InGaZnO4 (space group R3m) with 6.25% Y substitution on the Ga sublattice (7.7×10²⁰ cm⁻³), Ga and Zn ordered into distinct layers, neutral dopants in a periodic supercell, r2SCAN lattice constants of the pristine crystal | r²SCAN (remark: not checked against measurements) | mean linear strain ε_lin if the fixed-cell constraint were released 0.335 % | fractional change in the c lattice constant if the supercell were relaxed 0.353 % | strain normal to the c axis if the cell were allowed to relax 0.326 % | Δa/a per unit doping concentration 4.37 Å³ | calculated lattice-strain component of ΔE_g upon doping -0.039 eV
crystalline silicon (Fd-3m) doped to 1.5×10²¹ cm⁻³ with substitutional lead (3.12 atomic percent), periodic dopants in the neutral charge state, lattice vectors of the r2SCAN-relaxed undoped host | r²SCAN | mean linear strain ε_lin if the fixed-cell constraint were released 0.761 % | Δa/a per unit doping concentration 4.91 Å³
tantalum-doped 2H-WSe2 (P63/mmc) at a doping level of 5.0×10²⁰ atoms/cm³ (3.12% W-site substitution), neutral impurities arranged periodically in the bulk layered host, at the pure host's r2SCAN+rVV10 lattice constants | r2SCAN+rVV10 (remark: not checked against measurements; rough, as the carriers share unlike valleys) | mean linear strain ε_lin if the fixed-cell constraint were released -0.020 % | fractional change in the c lattice constant if the supercell were relaxed -0.506 % | strain normal to the c axis if the cell were allowed to relax 0.223 % | Δa/a per unit doping concentration -0.40 Å³ | calculated lattice-strain component of ΔE_g upon doping -0.026 eV
F-43m SiGe host with tin incorporated at 3.7% of the silicon lattice positions (8.7×10²⁰ cm⁻³), ordered alloy supercell, periodic charge-neutral doping, pristine r2SCAN lattice constants | r²SCAN (remark: not checked against measurements) | mean linear strain ε_lin if the fixed-cell constraint were released 0.368 % | Δa/a per unit doping concentration 4.23 Å³ | calculated lattice-strain component of ΔE_g upon doping 0.017 eV
Ge (Fd-3m) with P on 3.12% of the Ge sites (1.4×10²¹ cm⁻³), periodic array of neutral dopants, at the undoped r2SCAN lattice | r²SCAN (remark: rough, as the carriers share unlike valleys) | mean linear strain ε_lin if the fixed-cell constraint were released 0.069 % | Δa/a per unit doping concentration 0.50 Å³
InGaZnO4 (space group R3m) with 6.25% Hf substitution on the Zn sublattice (7.7×10²⁰ cm⁻³), Ga and Zn ordered into distinct layers, neutral dopants in a periodic supercell, r2SCAN lattice constants of the pristine crystal | r²SCAN (remark: not checked against measurements) | mean linear strain ε_lin if the fixed-cell constraint were released 0.383 % | fractional change in the c lattice constant if the supercell were relaxed 0.558 % | strain normal to the c axis if the cell were allowed to relax 0.295 % | Δa/a per unit doping concentration 4.99 Å³ | calculated lattice-strain component of ΔE_g upon doping -0.049 eV
ZnO (P63mc) with Br on 6.25% of the O sites (2.6×10²¹ cm⁻³), periodic array of neutral dopants, at the undoped r2SCAN lattice | r²SCAN (remark: not checked against measurements) | mean linear strain ε_lin if the fixed-cell constraint were released 1.711 % | fractional change in the c lattice constant if the supercell were relaxed 2.137 % | strain normal to the c axis if the cell were allowed to relax 1.499 % | Δa/a per unit doping concentration 6.47 Å³ | calculated lattice-strain component of ΔE_g upon doping -0.084 eV
O-site-doped ZnO (P63mc, [Se]/([Se]+[O]) = 2.78%, N_Se = 1.2×10²¹ cm⁻³), periodic dopants in the neutral charge state, lattice vectors of the r2SCAN-relaxed undoped host | r²SCAN (remark: not checked against measurements) | mean linear strain ε_lin if the fixed-cell constraint were released 0.609 % | fractional change in the c lattice constant if the supercell were relaxed 0.640 % | strain normal to the c axis if the cell were allowed to relax 0.594 % | Δa/a per unit doping concentration 5.18 Å³ | calculated lattice-strain component of ΔE_g upon doping -0.028 eV
3C-SiC (F-43m) with Sn on 3.12% of the C sites (1.5×10²¹ cm⁻³), periodic array of neutral dopants, at the undoped r2SCAN lattice | r²SCAN (remark: not checked against measurements) | mean linear strain ε_lin if the fixed-cell constraint were released 1.209 % | Δa/a per unit doping concentration 8.00 Å³ | calculated lattice-strain component of ΔE_g upon doping 0.024 eV
InAs (F-43m) with Ge on 3.12% of the As sites (5.6×10²⁰ cm⁻³), periodic array of neutral dopants, at the undoped r2SCAN+rVV10 lattice | r²SCAN (remark: not checked against measurements) | mean linear strain ε_lin if the fixed-cell constraint were released 0.017 % | Δa/a per unit doping concentration 0.30 Å³ | calculated lattice-strain component of ΔE_g upon doping -0.003 eV
gallium-doped silicon (Fd-3m) with a substitutional dopant concentration of 9.2×10²⁰ cm⁻³ (1.85 at.%), periodic dopants in the neutral charge state, lattice vectors of the r2SCAN-relaxed undoped host | r²SCAN | mean linear strain ε_lin if the fixed-cell constraint were released 0.086 % | Δa/a per unit doping concentration 0.94 Å³
ZnO in the P63mc structure containing 8.8×10²⁰ aluminum impurities per cubic centimeter on 2.08% of the zinc lattice positions, periodic dopants in the neutral charge state, lattice vectors of the r2SCAN-relaxed undoped host | r²SCAN (remark: not checked against measurements) | mean linear strain ε_lin if the fixed-cell constraint were released -0.016 % | fractional change in the c lattice constant if the supercell were relaxed 0.065 % | strain normal to the c axis if the cell were allowed to relax -0.057 % | Δa/a per unit doping concentration -0.18 Å³ | calculated lattice-strain component of ΔE_g upon doping -0.001 eV
F-43m SiGe host with nitrogen incorporated at 3.12% of the silicon lattice positions (7.3×10²⁰ cm⁻³), ordered alloy supercell, periodic charge-neutral doping, pristine r2SCAN lattice constants | r²SCAN (remark: not checked against measurements) | mean linear strain ε_lin if the fixed-cell constraint were released -0.464 % | Δa/a per unit doping concentration -6.33 Å³ | calculated lattice-strain component of ΔE_g upon doping -0.021 eV
antimony-doped germanium (Fd-3m) with a substitutional dopant concentration of 6.8×10²⁰ cm⁻³ (1.56 at.%), periodic dopants in the neutral charge state, lattice vectors of the r2SCAN-relaxed undoped host | r²SCAN (remark: rough, as the carriers share unlike valleys) | mean linear strain ε_lin if the fixed-cell constraint were released 0.424 % | Δa/a per unit doping concentration 6.21 Å³
crystalline germanium (Fd-3m) doped to 1.4×10²¹ cm⁻³ with substitutional bismuth (3.12 atomic percent), periodic dopants in the neutral charge state, lattice vectors of the r2SCAN-relaxed undoped host | r²SCAN (remark: rough, as the carriers share unlike valleys) | mean linear strain ε_lin if the fixed-cell constraint were released 0.959 % | Δa/a per unit doping concentration 7.02 Å³
F-43m InAs host with carbon incorporated at 1.56% of the indium lattice positions (2.8×10²⁰ cm⁻³), periodic impurities in the neutral charge state, lattice vectors from r2SCAN+rVV10 before doping | r²SCAN (remark: not checked against measurements) | mean linear strain ε_lin if the fixed-cell constraint were released -0.293 % | Δa/a per unit doping concentration -10.56 Å³ | calculated lattice-strain component of ΔE_g upon doping 0.048 eV
diamond (Fd-3m) with N on 0.781% of the C sites (1.4×10²¹ cm⁻³), periodic array of neutral dopants, at the undoped r2SCAN lattice, site symmetry 3m | r²SCAN | mean linear strain ε_lin if the fixed-cell constraint were released 0.074 % | Δa/a per unit doping concentration 0.53 Å³
P-doped 2H-MoS2 (P63/mmc, 6.25% of S sites substituted, 2.3×10²¹ cm⁻³), neutral impurities arranged periodically in the bulk layered host, at the pure host's r2SCAN+rVV10 lattice constants | r2SCAN+rVV10 (remark: not checked against measurements) | mean linear strain ε_lin if the fixed-cell constraint were released -0.296 % | fractional change in the c lattice constant if the supercell were relaxed -1.716 % | strain normal to the c axis if the cell were allowed to relax 0.414 % | Δa/a per unit doping concentration -1.28 Å³ | calculated lattice-strain component of ΔE_g upon doping -0.100 eV
indium-doped β-Ga2O3 (C2/m) at a doping level of 6.3×10²⁰ cm⁻³ (1.67% of the gallium sites), periodic array of neutral dopants, site beside 6 O, at the undoped r2SCAN lattice | r²SCAN (remark: not checked against measurements) | mean linear strain ε_lin if the fixed-cell constraint were released 0.179 % | lattice strain along a if the cell were freed 0.210 % | lattice strain along b if the cell were freed 0.214 % | lattice strain normal to a and b if the cell were freed 0.114 % | Δa/a per unit doping concentration 2.83 Å³ | calculated lattice-strain component of ΔE_g upon doping -0.042 eV
F-43m GaAs host with tellurium incorporated at 3.12% of the arsenic lattice positions (6.9×10²⁰ cm⁻³), periodic dopants in the neutral charge state, lattice vectors of the r2SCAN-relaxed undoped host | r²SCAN (remark: rough, as the carriers share unlike valleys) | mean linear strain ε_lin if the fixed-cell constraint were released 0.481 % | Δa/a per unit doping concentration 7.01 Å³
Ce-substituted β-Ga2O3 (C2/m, Ce on Ga sites, Ce/(Ce+Ga) = 8.33 at.%, 3.2×10²¹ cm⁻³), periodic array of neutral dopants, site beside 6 O, at the undoped r2SCAN lattice | r²SCAN (remark: not checked against measurements) | mean linear strain ε_lin if the fixed-cell constraint were released 1.797 % | lattice strain along a if the cell were freed 1.413 % | lattice strain along b if the cell were freed 2.703 % | lattice strain normal to a and b if the cell were freed 1.276 % | Δa/a per unit doping concentration 5.67 Å³ | calculated lattice-strain component of ΔE_g upon doping -0.431 eV
F-43m InAs host with magnesium incorporated at 3.7% of the indium lattice positions (6.6×10²⁰ cm⁻³), periodic impurities in the neutral charge state, lattice vectors from r2SCAN+rVV10 before doping | r²SCAN (remark: not checked against measurements) | mean linear strain ε_lin if the fixed-cell constraint were released -0.105 % | Δa/a per unit doping concentration -1.60 Å³ | calculated lattice-strain component of ΔE_g upon doping 0.017 eV
2H-MoTe2 (P63/mmc) with Ta on 3.12% of the Mo sites (4.1×10²⁰ cm⁻³), bulk layered crystal, periodic array of neutral dopants, at the undoped r2SCAN+rVV10 lattice | r2SCAN+rVV10 (remark: not checked against measurements; rough, as the carriers share unlike valleys) | mean linear strain ε_lin if the fixed-cell constraint were released -0.009 % | fractional change in the c lattice constant if the supercell were relaxed -0.453 % | strain normal to the c axis if the cell were allowed to relax 0.212 % | Δa/a per unit doping concentration -0.23 Å³ | calculated lattice-strain component of ΔE_g upon doping -0.029 eV
F-43m SiGe host with lead incorporated at 3.12% of the germanium lattice positions (7.3×10²⁰ cm⁻³), ordered alloy supercell, periodic charge-neutral doping, pristine r2SCAN lattice constants | r²SCAN (remark: not checked against measurements) | mean linear strain ε_lin if the fixed-cell constraint were released 0.338 % | Δa/a per unit doping concentration 4.61 Å³ | calculated lattice-strain component of ΔE_g upon doping 0.016 eV
Zn-site-doped ZnO (P63mc, [Be]/([Be]+[Zn]) = 2.78%, N_Be = 1.2×10²¹ cm⁻³), periodic dopants in the neutral charge state, lattice vectors of the r2SCAN-relaxed undoped host | r²SCAN (remark: not checked against measurements) | mean linear strain ε_lin if the fixed-cell constraint were released -0.469 % | fractional change in the c lattice constant if the supercell were relaxed -0.465 % | strain normal to the c axis if the cell were allowed to relax -0.471 % | Δa/a per unit doping concentration -3.99 Å³ | calculated lattice-strain component of ΔE_g upon doping 0.021 eV
2H-phase WSe2 (P63/mmc) with 3.12% V-for-W substitution (dopant concentration 5.0×10²⁰ cm⁻³), neutral impurities arranged periodically in the bulk layered host, at the pure host's r2SCAN+rVV10 lattice constants | r2SCAN+rVV10 (remark: not checked against measurements; rough, as the carriers share unlike valleys) | mean linear strain ε_lin if the fixed-cell constraint were released -0.111 % | fractional change in the c lattice constant if the supercell were relaxed -0.546 % | strain normal to the c axis if the cell were allowed to relax 0.106 % | Δa/a per unit doping concentration -2.21 Å³ | calculated lattice-strain component of ΔE_g upon doping -0.027 eV
3C-SiC (F-43m) with Ga on 1.56% of the C sites (7.6×10²⁰ cm⁻³), periodic array of neutral dopants, at the undoped r2SCAN lattice | r²SCAN (remark: not checked against measurements) | mean linear strain ε_lin if the fixed-cell constraint were released 0.425 % | Δa/a per unit doping concentration 5.63 Å³ | calculated lattice-strain component of ΔE_g upon doping 0.008 eV
bismuth-doped germanium (Fd-3m) with a substitutional dopant concentration of 3.4×10²⁰ cm⁻³ (0.781 at.%), periodic dopants in the neutral charge state, lattice vectors of the r2SCAN-relaxed undoped host | r²SCAN (remark: rough, as the carriers share unlike valleys) | mean linear strain ε_lin if the fixed-cell constraint were released 0.273 % | Δa/a per unit doping concentration 7.99 Å³
boron-doped germanium (Fd-3m) with a substitutional dopant concentration of 6.8×10²⁰ cm⁻³ (1.56 at.%), periodic dopants in the neutral charge state, lattice vectors of the r2SCAN-relaxed undoped host | r²SCAN | mean linear strain ε_lin if the fixed-cell constraint were released -0.496 % | Δa/a per unit doping concentration -7.25 Å³
2H-MoS2 (P63/mmc) with Nb on 12.5% of the Mo sites (2.3×10²¹ cm⁻³), bulk layered crystal, periodic array of neutral dopants, at the undoped r2SCAN+rVV10 lattice | r2SCAN+rVV10 (remark: not checked against measurements) | mean linear strain ε_lin if the fixed-cell constraint were released 0.089 % | fractional change in the c lattice constant if the supercell were relaxed -1.465 % | strain normal to the c axis if the cell were allowed to relax 0.866 % | Δa/a per unit doping concentration 0.39 Å³ | calculated lattice-strain component of ΔE_g upon doping -0.094 eV
SnO2 (P42/mnm) heavily doped with As to 1.7×10²¹ cm⁻³ (6.25% substitution of Sn), periodic dopants in the neutral charge state, lattice vectors of the r2SCAN-relaxed undoped host | r²SCAN (remark: not checked against measurements) | mean linear strain ε_lin if the fixed-cell constraint were released -0.174 % | fractional change in the c lattice constant if the supercell were relaxed -0.202 % | strain normal to the c axis if the cell were allowed to relax -0.160 % | Δa/a per unit doping concentration -1.01 Å³ | calculated lattice-strain component of ΔE_g upon doping 0.062 eV
crystalline InGaZnO4 (R3m) at a substitutional H doping level of 1.4×10²¹/cm³ (O-site fraction 2.78%), crystal with Ga and Zn in separate layers, periodic array of neutral dopants, site beside 1 Ga and 3 Zn, at the undoped r2SCAN lattice, site symmetry m | r²SCAN (remark: not checked against measurements) | mean linear strain ε_lin if the fixed-cell constraint were released 0.147 % | fractional change in the c lattice constant if the supercell were relaxed 0.598 % | strain normal to the c axis if the cell were allowed to relax -0.079 % | Δa/a per unit doping concentration 1.08 Å³ | calculated lattice-strain component of ΔE_g upon doping -0.028 eV